* C12H8Br2MnN4 (Pnnm, no. 58): r2SCAN+rVV10 density 1.97 g cm⁻³